Ir3Y on amorphous HfO2 | r²SCAN (remark: a learned potential made the glass) | Φm,vac (separated metal slab) 3.12 eV | unrelaxed work of adhesion 3.35 J m⁻²
a-HfO₂/Bi₃Ir interface | r²SCAN (remark: a learned potential made the glass) | Φm,vac (separated metal slab) 3.94 eV | unrelaxed work of adhesion 0.184 J m⁻²